compound; case; method; remark; hopping distance for the barrier crossing [Å]; maximum net displacement of a glass atom in the jump over the barrier [Å]; single-hop migration barrier from the shallower site (coarser settings) [eV]; migration energy E_m for that individual jump from its deeper side, computed with coarser settings [eV]
GeSe2 in the amorphous state; one Kr atom, at one cell's bottleneck, centred 2.32 Å from the nearest atom of the undisturbed glass, closest contact Kr to Se 3.37 Å; r2SCAN+rVV10; a learned potential made the glass; 7.0; 0.6; 0.86; 1.05